Computed values

Compound; Space group; System; Functional; Remark; Apparent carrier conc. n_Hall at 295 K (from magnitude of avg. R_H) [×10²² cm⁻³]; Hall mobility per nanometre of carrier mean free path (T = 295 K) [cm²/Vs]
δ-tantalum nitride; -; crystal structure from r2SCAN; LAK + Boltzmann transport with a constant mean free path; "the same calculation in r2SCAN missed its lab check; the lattice has imaginary phonons at 295 K in one or more functionals"; 13.7; 0.983
B2 MgTl; Pm-3m; r2SCAN structure; LAK + Boltzmann transport with a constant mean free path; the same calculation in r2SCAN missed its lab check; 8.19; 0.854